HSE06+D3 run on SnBr₃ [No. 12] finished: softest optical mode frequency at q = 0 (negative if unstable) = 12.70 cm⁻¹
DFT (r2SCAN) run on V₂Os [No. 164] finished: softest optical mode frequency at q = 0 (negative if unstable) = 164.4 cm⁻¹